Calculated properties

compound & space group & system & method & remark & result \\
\hline
(10-10)-oriented GaN whose outermost Ga atoms each carry one NH2 and whose outermost N atoms each carry one H & - & C atom (in C5H7O2, which has no bond to the surface; bonded to H and 2 C) of reacted acetylacetone (enol) (split into C5H7O2 (with no bond to the surface) and H (on N)), θ = 1.01 nm⁻² & PBEsol ΔSCF on r2SCAN+rVV10 geometries & its lab check passed, but had no case like this; other products may be lower & C 1s core ionization energy (relative to the vacuum level of the surface with no adsorbate, calibrated using one experimental peak) 288.13 eV \\
reaction Rh(MeCp)(chd)* → Rh(chd)* + (MeCp)* on Rh(111) precovered with 1.3 (MeCp) per nm² & - & 1.57 nm² cell, chd: 1,3-cyclohexadiene & harmonic transition-state theory on optB88-vdW//rev-vdW-DF2 & the same calculation in rev-vdW-DF2 missed its lab check on clean surfaces' barriers; any barrier to entering the layer is left out; the saddle is mainly another motion than the bond's breaking; may be too fast, as any rise to the separated fragments isn't counted & log10 of the reactive sticking probability at 300 °C, assuming no blocking by the layer -0.8 \\
gas-phase oxidative addition of CH3CH2I to Ru(CH2CHCH2)2 to form Ru(CH2CHCH2)2(C2H5)I & - & - & r2SCAN-D4//ωB97X-D3(BJ) & the same calculation in ωB97M-V missed its lab check on transition metals' reaction enthalpies; the path may end in a higher isomer of the product & molar reaction enthalpy ΔrH at T = 298 K -170.4 kJ mol⁻¹ \\
thermal ALD of Ni on Ni(111) with an Ni(dmap)2 half-cycle followed by a B2H6 half-cycle & - & doses: 10 Pa for 2 s then 100 Pa for 10 s, with 5 s purges, dmap: 1-dimethylamino-2-propoxide & a mean-field microkinetic model on optB88-vdW//rev-vdW-DF2 (worse than guessing on published processes) & this model missed its lab check; the model has no sink for the precursor's carbon, so any that stays limits growth; saturation is unsure, as dense layers rebuild the surface; unlimited, CVD-like growth from an endless supply of gas, with solid B favoured & net growth per cycle of nickel at a deposition temperature of 400 °C 11 atoms/nm² \\
Ge(111) with a single hydrogen atom chemisorbed on each first-layer germanium atom & - & etch step (*Ge)SiH2F + HF(g) + H2O(g) → *GeH + H2O(g) + SiH2F2(g) (HF breaking the last Si-Ge back bond, with H2O as the proton's relay), simulation box with 1.25 nm² in-plane area & HSE06-D3(BJ)//r2SCAN+rVV10 with a ωB97M-V cluster correction & r2SCAN+rVV10 missed its lab check on barriers & activation energy Ea with respect to the adsorbed reactant state 0.82 eV; TS energy relative to isolated reactants 0.11 eV; Ea,rev (from adsorbed products) 1.71 eV \\
near-interfacial V_O defect with one H atom added, a-HfO2 on a-Al2O3 & - & 1.9 Å into the a-HfO2 from interface 1 & TASK & one site in one model; the passivant doesn't stay bonded at the defect; a nearby site is lower; a lower state of another sort isn't counted; includes a wider rearrangement of the stack; the same calculation in HSE06 missed its lab check & +3/+1 trap level above the valence band edge of amorphous HfO2 2.19 eV \\
adsorbed Ta atom on the Si-terminated TaSi2(10-12) surface precovered with 3.9 Cl atoms/nm² & - & slab area 1.53 × 10⁻¹⁴ cm² per cell & rev-vdW-DF2 & an adsorbed state may be short-lived & total net Bader charge summed over the adsorbate atoms 0.53 e; Δφ on adsorption 0.00 eV; harmonic ν_max of the adsorbate 150 1/cm \\
clean 2×1-reconstructed Si0.75Ge0.25(001) surface & - & band of the bend of SiH bonded to three Si (2 modes per cell) at the reacting site after the step AsH3(g) → AsH2* + H* (at the two atoms of one dimer (bare Si and bare Si)), computational cell 2.4 nm² in area & r2SCAN+rVV10 & the product may have lower forms & position of the band's lowest-lying mode in the harmonic approximation 614 1/cm; maximum harmonic wavenumber among the band's modes 627 1/cm \\
uncovered (111) face of CoSi2 with a terminal silicon–cobalt–silicon trilayer & - & surface Co atom (bonded to 7 Si, and to O and Ru of the adsorbate; 0.7 Å below the adsorbate-free surface's top heavy atom) beside reacted RuO4 (split into O3Ru (on Co and Si) and O (on Co and Si)), θ = 0.91 nm⁻² & RPBE ΔSCF on r2SCAN+rVV10 geometries & its lab check passed, but had no case like this; other products may be lower & Co 2p3/2 CLS relative to the substrate component -0.47 eV \\
NTi & Fm-3m & (100) cleavage through a layer of substitutional Si on N sites, areal density of Si 2.79 per nm² (1 every 4 planar primitive cells), neutral cell, cut across a 2.12 Å interlayer gap, mixed Ti/N termination on each face & r²SCAN & - & decohesion stress at 2.2 Å opening without atomic relaxation 2.44 GPa \\
a-InGaZnO (In:Ga:Zn = 2:1:3) & - & 13 O atoms (those within 4 Å of the defect) at an O vacancy holding one H (charge -1; as H on metal; the missing O was bonded to 1 In and 2 Zn; nearest metals Zn at 1.2 Å, In at 1.8 Å, Zn at 2.0 Å, Zn at 3.2 Å and Zn at 3.3 Å) & r²SCAN & not checked against measurements; a learned potential made the glass; it may ionize in a larger cell; metals trap two of the electrons, and in HSE06 such forms are almost never as stable as charge +1; without the cell's charged background, about 0.2 eV higher per unit of positive charge & average defect-induced change in the initial-state O 1s binding energy of the same atoms -0.06 eV \\
monoclinic O2Zr & P21/c & Ta–Sc defect pair (Ta_Zr–Sc_Zr), charge +1, spin 1/2, about C1 symmetry, nucleus: O with 3 Zr at 2.06 to 2.16 Å, 2.73 Å from the atom with the most spin & DD-PBE0 on HSE06 geometries & the sign means little, as η is near 1 & nuclear quadrupole coupling constant of ¹⁷O 0.61 MHz \\
C2H5 adsorbed on Ru(0001) precovered with 2.0 CH2CHCHCH2 per nm² & - & 1.02 nm² cell & rev-vdW-DF2 & - & nearest surface Ru distance from adsorbate C 2.18 Å; nearest surface Ru distance from adsorbate H 1.96 Å; max. C-H bond length (adsorbate) 1.16 Å; C–C bond length in the adsorbate 1.54 Å \\
hydroxylated α-cristobalite SiO2(101) with 4.9 single silanols per nm² & - & reaction O-Cu(hfac)* + N2H4 → O-Cu(NHNH2)* + Hhfac (co-reactant's ligand exchange; following O-H* + Cu(hfac)2 → O-Cu(hfac)* + Hhfac; the grafted Cu is bonded to one O of the surface), slab model with a 1.63 nm² lateral cell & r2SCAN+rVV10 & this method missed its lab check on barriers & energy barrier measured from the adsorbed state 1.65 eV; ETS relative to separated reactants 0.01 eV; Ea,rev (from adsorbed products) 0.08 eV; effective energy barrier including the desorption step (largest climb from any state to any later state) 2.01 eV \\
bare cubic TaN(100), distorted & - & surface Ta atom (bonded to 5 N, and to F of the adsorbate; 0.5 Å below the adsorbate-free surface's top heavy atom) beside reacted CF3 (split into CF2 (on Ta) and F (on Ta)), coverage 0.65 per nm² & RPBE ΔSCF on r2SCAN+rVV10 geometries & its lab check passed, but had no case like this; the thin slab distorts; the surface is metastable, as it has a lower form; the slab is probably too thin, so it may be 0.4 eV off; its calibration, in a metal, may not carry over; other products may be lower & binding energy of the Ta 4f7/2 photoemission line (zero at the Fermi level, calibrated using one measured line) 24.16 eV \\
monoclinic HfO2 & P21/c & H–Y defect pair (H_i–Y_Hf), charge +1, spin 1/2, about C1 symmetry, nucleus: Hf with 7 O at 2.04 to 2.23 Å, 2.14 Å from the atom with the most spin & PBEsol on HSE06 geometries & the isotropic part lacks core polarization & isotropic component of the ¹⁷⁷Hf hyperfine tensor -12.6 MHz; ¹⁷⁷Hf anisotropic hyperfine parameter b (A∥ = a + 2b) -0.40 MHz \\
rocksalt-structured Al0.67Sc0.33N with 4.17% of its cation sites taken by Mg and 4.17% by Ti & - & zero external stress, random alloy modelled by one Al28Sc16Ti2Mg2N48 SQS & r²SCAN & the same calculation in r2SCAN+rVV10 missed its lab check & energy difference from the wurtzite phase, E − E_wurtzite 105.3 meV per formula unit \\
zinc blende AlN with In on 16.7% of the cation sites and Gd on 16.7% of the cation sites & - & stress-free, one quasi-random Al32In8Gd8N48 cell & r2SCAN+rVV10 & - & ECN of Al 4.0; average bond distance of Al to its bonded neighbors 1.914 Å; ECN of Gd 4.0; average bond distance of Gd to its bonded neighbors 2.244 Å; ECN of In 4.0; average bond distance of In to its bonded neighbors 2.148 Å \\
AlAs & F-43m & interstitial H at the core of the 90° Shockley partial dislocation with As core atoms, Burgers vector 1/6⟨112⟩, line along ⟨110⟩, glide plane (111), core structure: glide set, with the double-period reconstruction, one defect per 16.1 Å of line & r²SCAN & - & nearest-neighbor distance of H in bulk, q = -1 1.85 Å; Löwdin charge of H in the bulk, charge state -1 -0.24 e \\
bare W(110) & - & reaction F* + SiF3* → SiF4 (ligand's removal by a reducing agent's fragment; following SiF4 → SiF3* + F*; the grafted Si is bonded to three W of the surface), 1.13 nm² cell & rev-vdW-DF2//r2SCAN+rVV10 & not checked against measurements; the saddle covers only part of the step & activation energy 0.63 eV; reverse reaction barrier measured from an intermediate 0.51 eV \\
MgO & - & Li–B defect pair (Li_Mg–B_Mg), Q = +1, S = 1/2, point group ~Cs & r2SCAN on HSE06 geometries & HSE06, which gave the structure, may spread the hole too far & combined contribution of all boron atoms to the net spin magnetisation 0.00 electrons; combined contribution of all lithium atoms to the net spin magnetisation 0.00 electrons; combined contribution of all magnesium atoms to the net spin magnetisation -0.03 electrons; combined contribution of all oxygen atoms to the net spin magnetisation 1.03 electrons \\
Al(EtCp)Cl2 adsorbed on Al/Ru-terminated RuAl(110) & - & - & RPBE//rev-vdW-DF2 & the same calculation in rev-vdW-DF2 missed its lab check on binding energies; an adsorbate's ring lies on the surface, and has nearly left its metal & G_ads (harmonic), 10 Pa, 200 °C 0.32 eV; G_ads (harmonic), 10 Pa, 300 °C 0.63 eV; G_ads (harmonic), 10 Pa, 400 °C 0.94 eV \\
amorphous In-Ga-Zn oxide (In:Ga:Zn = 2:3:1) & - & O atom (bonded to 1 In and 2 Ga; 3.27 Å from the defect) at an O vacancy (charge 0; the missing O was bonded to 2 Ga and 1 Zn; nearest metals Ga at 0.9 Å, Ga at 2.0 Å, Zn at 2.2 Å, Zn at 2.9 Å and Ga at 3.2 Å) & HSE06 on r2SCAN geometries & such values missed their lab check; a learned potential made the glass; includes a lasting rearrangement of the glass & nuclear quadrupole coupling constant C_Q of ¹⁷O 4.89 MHz \\
Si(111):H (1 H per top Si) + 1.7 HF/nm² & - & recoil ejection of Si(SiH)F2 from the surface, Si(SiH)F2 recoiling as a unit along the outward normal, bound to the surface by 3 Si–Si bonds, its Si initially 2.98 Å below the uppermost atom, 1.15 nm² supercell at 0 K & r²SCAN & on a coarse k-mesh that may miss the band edges & theoretical Eg (slab, before recoil) 1.53 eV \\